Simulation summary

With rev-vdW-DF2, we obtain for an ordered monolayer of C6H6O (R-OH → RO* + H*, R = phenyl, H* on a surface anion) on clean anatase TiO₂(101) surface (surface density 2.58 molecules per nm², 1 in each cell) (remark: this kind of calculation missed its lab check; such changes were mostly too negative) a change in work function on coating (the step in the vacuum level, with no band bending) of -0.98 eV.

With BEEF-vdW on rev-vdW-DF2 geometries, we obtain for an ordered monolayer of the amine C6H7N (R-NH2 → RNH2*, R = phenyl) on adsorbate-free monoclinic ZrO₂(1̄11) surface (surface density 2.25 molecules per nm², 1 in each cell) (remark: this kind of calculation missed its lab check; such changes were mostly too negative) a change in work function on coating (the step in the vacuum level, with no band bending) of -1.12 eV.